Calculated properties

formula  symmetry  case  functional  magnetic moment of Sb [μB]  relaxation volume [Å³]  shortest Sb-Ti distance [Å]  shortest Sb-N distance [Å]
tetragonal Ti₂N  P4₂/mnm  Sb in an interstitial position  r²SCAN  0  21.7  2.38  2.81